Simulation summary

compound & space group & system & theory & remark & result \\
\hline
Ni$_{5}$Al$_{3}$ & Cmmm & O at a vacancy of Ni near Ni on Al's site, replacing one 4j Al atom, with the a axis shorter than b & r²SCAN + defect scattering theory & not checked against measurements; probably only metastable against splitting into two defects & residual resistivity in the dilute limit (averaged over directions) 41.4 μΩ cm per at.%; residual resistivity in the dilute limit (along a) 31.5 μΩ cm per at.%; residual resistivity in the dilute limit (along b) 61.5 μΩ cm per at.%; residual resistivity in the dilute limit (along c) 31.1 μΩ cm per at.% \\
nickel monoaluminide & Pm$\bar{3}$m & O at a vacancy of Ni near Ni on Al's site & RPBE + defect scattering theory & not checked against measurements & residual resistivity in the dilute limit 15.5 μΩ cm per at.% \\
Al$_{2}$Sc & Fd$\bar{3}$m & nearest-neighbor O$_{i}$–v$_{Al}$ pair & RPBE + defect scattering theory & not checked against measurements & residual resistivity in the dilute limit 35.3 μΩ cm per at.% \\
trinickel silicide & Pm$\bar{3}$m & nearest-neighbor N$_{i}$–v$_{Ni}$ pair & LAK + defect scattering theory & not checked against measurements; may not be converged with the cell's size & residual resistivity in the dilute limit 61.7 μΩ cm per at.% \\
Al3Lu & Pm-3m & interstitial C next to a vacancy of Lu & RPBE + defect scattering theory & not checked against measurements & residual resistivity in the dilute limit 20.1 μΩ cm per at.% \\
Al$_{3}$Ir & P6$_{3}$/mmc & defect formed when N substituted on the Al site rearranges, initially on the 4f Al site & PBEsol + defect scattering theory & not checked against measurements; the lattice has imaginary phonons in one or more functionals; may not be converged with the cell's size; a host atom left its site as it relaxed; may depend on the cell's size & residual resistivity in the dilute limit (averaged over directions) 67.6 μΩ cm per at.% \\
Zr$_{3}$Al & Pm$\bar{3}$m & nearest-neighbor N$_{i}$–v$_{Zr}$ pair & r²SCAN + defect scattering theory & not checked against measurements & residual resistivity in the dilute limit 50.8 μΩ cm per at.% \\
pentamolybdenum trisilicide & I4/mcm & additional atom of molybdenum, on a Si site, having kicked out the Si atom & RPBE + defect scattering theory & not checked against measurements; less reliable, as a host atom has left its site & residual resistivity in the dilute limit (averaged over directions) 117 μΩ cm per at.% \\
CuAl2 & I4/mcm & interstitial O next to a vacancy of Al & LAK + defect scattering theory & not checked against measurements & residual resistivity in the dilute limit (averaged over directions) 13.4 μΩ cm per at.% \\
nickel monosilicide & Pnma & O$_{i}$, with one Ni atom displaced off-site & PBEsol + defect scattering theory & not checked against measurements; less reliable, as a host atom has left its site; another form may be the real one; another form has nearly the same energy & residual resistivity in the dilute limit (averaged over directions) 25.2 μΩ cm per at.% \\
Al$_{3}$Hf & I4/mmm & additional atom of chlorine, on the Al sublattice, displacing the host Al, D0_22 type & RPBE + defect scattering theory & not checked against measurements; less reliable, as a host atom has left its site & residual resistivity in the dilute limit (averaged over directions) 31.1 μΩ cm per at.% \\
vanadium trialuminide & I4/mmm & nearest-neighbor O$_{i}$–Va$_{V}$ pair, Al3Ti-type structure & LAK + defect scattering theory & not checked against measurements; only the initial slope, as a whole at.% may add far less & residual resistivity in the dilute limit (averaged over directions) 156 μΩ cm per at.% \\